Calculated properties

Formula & Space group & Case & Method & E_form [eV] \\
\hline
ordered Hf0.5Zr0.5O2 & P-4m2, tetragonal & neutral oxygen vacancy (next to 2 Zr), biaxially strained by +2.4% in the (001) plane, supercell of 24 atoms, pure-element chemical potentials & MACE-MPA-0 (machine-learned potential) & 5.71 \\